| Crystal | System | Theory | B-Cl distance (bond that the reaction forms) [Å] | B-Cl Mayer bond order (bond that the reaction forms) |
|---|---|---|---|---|
| reactant-side complex (gas-phase ligand exchange, WH(O)₂Cl + BH₃ → WH₂(O)₂ + BH₂Cl) | singlet | ωB97X-D3(BJ) | 3.63 | 0.00 |